Crystal & Space group & Case & Functional & Atomic volume [Å^3/atom] \\
\hline
trigonal zirconium titanium selenide (Zr2TiSe6) & P-31m & - & rev-vdW-DF2 & 24 \\
orthorhombic intermetallic NiPd3 & Cmmm & - & EAM (force field) & 14 \\
tetragonal intermetallic Zr3Rh2Cu & P4/mmm & - & DFT (r2SCAN) & 18 \\
LuAgMo2O8 & P-3m1 & at 20 GPa & r²SCAN+SOC & 13 \\